DFT results

crystal	symmetry	system	functional	remark	result
Cr	Pm-3n	Mg substituting for Cr (12-fold site), 3.12% Mg	r2SCAN+rVV10	-	average DOS within approximately ±0.4 eV of the Fermi level 0.796 states/eV per atom
InAuNiSn	C2/m, no. 12	-	r2SCAN	-	E_f -0.22 eV per atom
Li2S	P63/mmc, no. 194	(11-20) surface, 3.9 Å thick film	HSE06@PBE	-	ionization potential 5.39 eV
Ag3Zn4Al2	C2/m	-	MVS	-	average DOS within approximately ±0.4 eV of the Fermi level 0.280 states/eV per atom
K2NaAlP2	Ibam, no. 72	K-site Cs (CsK), 1 out of 8	DD-r2SCANH	-	calculated largest energy gap near the Fermi level 2.897 eV; calculated ε(lowest unoccupied) − ε(highest occupied) 2.897 eV
BaBr2	P31m, no. 157	neutral H interstitial (H_i), Br-rich case, periodic cell with 27 atoms	vdW-DF-C09	doubtful: it includes the strain energy of another functional's geometry	defect formation enthalpy ΔHf 1.95 eV
K2TiO3	Cmcm	Rb substituting for K, 1 in 12	HSE06	-	lattice constant a 10.14 Å; unit-cell edge length b 6.990 Å; c-axis length 5.458 Å; ⟨d⟩ from the doped site to its 5 NNs 2.857 Å; relative change in volume per atom 0.892 %
RhPdAu7	Imm2, no. 44	-	MACE-MPA-0 (machine-learned potential)	-	E_f 0.03 eV per atom
CsRbAuP	Amm2, no. 38	neutral Au vacancy (VAu), pure-element reservoirs, 32-atom supercell	rSCAN	doubtful: it includes the strain energy of another functional's geometry	defect formation enthalpy ΔHf 1.88 eV
LaPt4Pd	P-6m2, no. 187	Pd-site Li (LiPd), 1 out of 6	HSE06	-	average DOS within approximately ±0.4 eV of the Fermi level 0.482 states/eV per atom
Ba2SeH2	P-3m1	(10-11) surface, 6.9 Å film	BLYP	-	EA 0.94 eV
CrWN2	Cm, no. 8	Cr-site Ni (NiCr), 1 out of 8	vdW-DF-cx	-	average DOS within approximately ±0.4 eV of the Fermi level 0.396 states/eV per atom; spin polarization near the Fermi level -2.07 %; net spin magnetic moment per cell 2.757 Bohr magnetons; maximum site-projected spin moment 2.382 Bohr magnetons
Ti4Mo	P21/m, no. 11	(010) surface, 6.5 Å thick film	EAM (force field)	doubtful	surface energy 1.48 J/m²
Pt3AgCu8	-	(001)-oriented film, ~13 Å thick ({111} of the parent cubic lattice), outermost Cu replaced by Ni	HSE06	-	spin polarization near the Fermi level -1.70 %
PbCdI4	C2/m, no. 12	Cd-site Bi (BiCd), 1 out of 6	r2SCAN+D3(BJ)	doubtful	substitutional energy 1.98 eV
CuGaAl	P4/nmm, no. 129	(100) surface, 4.1 Å thick film	optB88-vdW	-	WF 4.69 eV